According to r2SCAN+rVV10, the reaction NH2* + OctPO3H2 → C8H18O3P* + NH3 (OctPO3H2 = octylphosphonic acid) on amorphous Si3N4 with 4.3 NH2 and 4.3 NH per nm² (2.33 nm² cell) (remark: one patch of a glass that a learned potential made; the slab has a lower form) has a qB(reacting Si, TS) from Bader charge analysis of 3.15 e, a qB(reacting N, TS) from Bader charge analysis of -1.43 e, a qB(reacting O, TS) from Bader charge analysis of -1.57 e and a qB(reacting H, TS) from Bader charge analysis of 0.46 e. According to r2SCAN+rVV10, the etch step (*O)3SiCl + HF(g) + H2O(g) → (*O)2SiClF + *OH + H2O(g) (HF breaking the Si-O back bond, with H2O as the proton's relay) on single-silanol-terminated (101) surface of α-cristobalite SiO₂ with a hydroxyl density of 4.9 nm⁻² (1.63 nm² supercell) (remark: charges from the smooth valence density) has a Bader charge QB (reacting Si, TS) of 3.21 e and a Bader charge QB (reacting F, TS) of -0.86 e. At the r2SCAN+rVV10 level, the etch step (*C)3SiH + CF3(g) → (*C)3Si• + CHF3(g) (CF3• taking H) on (0001) face of 4H-SiC with one hydrogen atom bonded to every surface silicon atom (0.98 nm² supercell) (remark: on the hexagonally stacked one of this polytype's two terraces; charges from the smooth valence density) shows a Bader charge QB (reacting Si, TS) of 2.60 e, a Bader charge QB (reacting H, TS) of -0.47 e and a Bader charge QB (reacting C, TS) of 1.91 e.